First-principles data

| compound | symmetry | case | experiment | theory | result |
|---|---|---|---|---|---|
| Sr2WO5 | Pnma | +3% biaxial strain in the (001) plane | - | DFT-PBE | volume 14.6 Å³/atom |
| O$_6$Pb$_2$SnTi | Fm$\bar{3}$m, #225 | - | - | DFT (r2SCAN) | formation energy -2.05 eV/atom |
| LiZr2NiIn | Cmmm | - | - | LAK | volume 19.1 Å³/atom |
| Ge$_2$Sb$_2$Te$_5$ | Cm, #8 | +2% uniaxial strain along [001] | unstrained Ge2Sb2Te5 (hexagonal): optical gap 0.5 eV (indirect, r = 2, approximate, Tauc plot) | DFT-PBEsol | calculated band gap 0.00 eV |